MgRa2B6O12 in R-3, #148 by r2SCAN meta-GGA => electron density of states mass 0.47 m_e, effective density of conduction states at 300 K 8e+18 per cm³, distance to the next conduction band 1.32 eV, hole mass 3.6 m_e, hole density of states mass 10 m_e, effective density of valence states at 300 K 8.5e+20 per cm³
Ag2MnGeTe4 in I-42m by r2SCAN+rVV10 => electron density of states mass 0.15 m_e, effective density of conduction states at 300 K 1.4e+18 per cm³, distance to the next conduction band of its spin 0.90 eV, hole mass 0.79 m_e, hole density of states mass 1.7 m_e, effective density of valence states at 300 K 5.5e+19 per cm³